Simulation summary

crystal & case & method & remark & TS Ru···N distance (bond cleavage) [angstrom] \\
\hline
reaction Ru(Me-amd)2(CO)2* → Ru(Me-amd)(CO)2* + Me-amd* on Ru(0001) precovered with 5.0 H per nm² & 1.59 nm² cell, Me-amd: N,N'-dimethylacetamidinate & rev-vdW-DF2 & the search may have missed a lower arrangement of the layer & 2.91 \\